Simulation summary

Crystal, System, Functional, Remark, Harmonic vibrational frequency (intensity-weighted average) [cm⁻¹]
alpha-cristobalite SiO2 (101) surface carrying 4.9 × 10¹⁴ single silanols/cm², "band of the bend of OH bonded to Si (mixed with the Si-O stretch of OH bonded to Si; 3 modes per cell) at the reacting site after the step O-H* + HfCl4 → O-HfCl3* + HCl, lateral cell size 1.6 nm²", DFT-PBEsol, "such values missed their lab check in r2SCAN+rVV10; the product may have lower forms; less sure, as it couples to atoms that were held", 857